First-principles data

- amorphous HfO2 with 6.7 F per nm², band of the Hf-F stretch of F bonded to two Hf (mixed with the skeletal bend at Hf bonded to four F and three O; 2 modes per cell), 1.2 nm² cell: GGA-PBEsol (remark: not checked against measurements; one small patch, and a learned potential made the glass; less sure, as it couples to atoms that were held) infrared intensity (per cell, field normal to the surface) 35 km/mol
- the aqueous cleavage of the Ge-O bond of Ge(OH)3-OSi(OH)3 (a cluster model of SiGe's oxide) by H2O2 (keeping its O-O bond), 3 further explicit waters, etchant at 1 mol/L, associative path: ωB97M-V/SMD//B3LYP-D4 (remark: this method missed its lab check) Gibbs energy of the reactant complex relative to the separated reactants (25 °C) 11.6 kJ/mol, Gibbs energy of the first transition state relative to the separated reactants (Ge-O forms and H transfer, 25 °C) 50.3 kJ/mol, Gibbs energy of the first intermediate relative to the separated reactants (adduct, 25 °C) 48.5 kJ/mol, Gibbs energy of the second transition state relative to the separated reactants (H transfer, 25 °C) 49.4 kJ/mol, Gibbs energy of the second intermediate relative to the separated reactants (adduct, 25 °C) 45.4 kJ/mol, Gibbs energy of the third transition state relative to the separated reactants (Ge-O breaks, 25 °C) 50.9 kJ/mol